Simulation summary

Crystal & System & Functional & Conduction band minimum below the vacuum level [eV] \\
\hline
NbRhO₄ & film, in (001) orientation,, approximately 13 Å thick, indexed in the unit cell of the ordered structure & HISS+SOC & 4.94 \\